YLaLi2Se4 (space group P2/m)
functional: r2SCAN0
theoretical bandgap energy: 3.39 eV

In4Cu3 (space group Cmmm), in the unit cell of Rh3In4
functional: LDA (VWN)
theoretical bandgap energy: 0.00 eV

SnCdCuAgSeS3 (space group P1)
functional: r²SCAN
theoretical bandgap energy: 0.31 eV

8H-silicon carbide, (0001) biaxial strain, ε = +1%
functional: HSE
theoretical E_g (direct): 3.874 eV
lab value: unstrained SiC (cubic, F-43m): smallest direct gap 6.0 eV (300 K)

TiMo2RuN4 (space group P-3m1)
functional: HSE
density of states within about 0.2 eV of the Fermi energy: 0.507 states/eV per atom

RuCuAl (space group Cmcm)
functional: GGA-PBEsol
remark: without LO-TO splitting
highest Γ-point phonon frequency: 398 cm-1

In2Te5 (space group C2/m)
functional: rVV10
G_Hill: 11.75 GPa
Young's modulus E in the Hill approximation: 29.90 GPa
polycrystalline Poisson's ratio ν (Hill average): 0.272

In2Al3P5 (space group I-4m2)
functional: DFT-LDA
atomic volume: 21.8 A^3/atom

Mg2Cd2S3Se (space group Cm)
functional: HSE
theoretical bandgap energy: 2.97 eV

ordered In0.4Ga0.2Al0.4N (space group Imm2)
functional: PET-MAD-S 1.6+D3(BJ) (machine-learned potential)
G_Hill: 92.08 GPa
Young's modulus E in the Hill approximation: 236.2 GPa
polycrystalline Poisson's ratio ν (Hill average): 0.282
Vickers hardness predicted by an empirical model: 13.90 GPa
v_L (polycrystal): 7.314 km/s
polycrystalline shear wave velocity: 4.027 km/s

InSnCrF6 (space group P3)
functional: rVV10
bulk modulus: 23 GPa

Mg3AlGaSe6 (space group R3m)
functional: r²SCAN
formation energy from the elements: -1.07 eV atom⁻¹

Cs3H2F (space group Fmmm)
functional: DFT-LDA
atomic volume: 26.6 A^3/atom

PbAu2BaTe4 (space group I222)
functional: GAM
remark: doubtful: it relaxed to a cell whose proportions differ from the given one's by over 8%
atomic volume: 40.8 A^3/atom

CsAgCdSe2 (space group Cmme)
functional: r²SCAN
ε_s: 9.8

AgYTe2 (space group P-3m1)
functional: r²SCAN
atomic volume: 28.9 A^3/atom

PtRuW2 (space group Pmmm)
functional: MACE-MPA-0 (machine-learned potential)
formation energy from the elements: -0.12 eV atom⁻¹

SrCaHf2N4 (space group P4mm), +1.6% biaxial strain in the (001) plane, other dimensions held
functional: GGA-PBEsol
total energy per atom referenced to zero strain: 7.120 meV atom⁻¹
average in-plane stress (tensile positive): 4.336 GPa

AgMo3 (space group Immm)
functional: r²SCAN
electron-phonon coupling strength λ: 0.942
average distance an electron travels between collisions at room temperature: 2.826 nm

cesium bifluoride (CsHF2) (space group R-3m)
functional: r²SCAN
remark: doubtful: two programs disagree under PBEsol; without LO-TO splitting
highest Γ-point phonon frequency: 1320 cm-1

MgHg3RhNi (space group C2/m), at 12 GPa
functional: r²SCAN
largest Ni–ligand distance in the first coordination shell: 2.846 Å
volumetric strain: -9.630 %

In2Mg2Se3Te2 (space group P-3m1)
functional: r2SCAN+D3(BJ)
orientationally averaged effective hole mass (harmonic average): 0.363 m_e

MoZnN2 (space group P6_3/mmc), under biaxial strain of +1% in the (0001) plane, other dimensions fixed
functional: r²SCAN
nearest-neighbor distance averaged over all atoms: 2.146 Å
minimum first-shell coordination distance d_min of Mo: 2.131 Å
largest Mo–ligand distance in the first coordination shell: 2.131 Å

Al3CdN (space group Pm-3m)
functional: TM
remark: doubtful
density of states within about 0.2 eV of the Fermi energy: 0.532 states/eV per atom

Zn3Cd3S2Se4 (space group P3m1)
functional: r2SCAN+rVV10
orientationally averaged effective hole mass (harmonic average): 0.379 m_e

Pb2TeBrCl (space group C2/m)
functional: DFT-LDA
remark: doubtful: it includes the strain energy of another functional's geometry
ΔE_mix vs. R-3m Pb2TeBr2 and R-3m Pb2TeCl2: 1.466 meV atom⁻¹

YAu2Ge2 (space group I4/mmm)
functional: r2SCAN+rVV10
formation energy from the elements: -0.52 eV atom⁻¹

Al2In5As4P3 (space group R3m), +6.75% shear, axes [1-100] and [0001]
functional: AM05
theoretical E_g (direct): 0.245 eV

BiNa2Cs (space group Pmmn)
functional: r²SCAN
atomic volume: 41.2 A^3/atom

CuNiLaCa (space group Amm2)
functional: PET-OMAD-S (machine-learned potential)
remark: doubtful: it relaxed to a cell whose proportions differ from the given one's by over 8%
atomic volume: 22.1 A^3/atom

ordered Hf3Ta0.5Nb0.5Al2 (space group C2/m)
functional: r2SCAN+SOC
remark: doubtful: it includes the strain energy of another functional's geometry
formation energy from the elements: -0.31 eV atom⁻¹

AgLaO3 (space group Ama2)
functional: DD-RSH-CAM
theoretical bandgap energy: 3.59 eV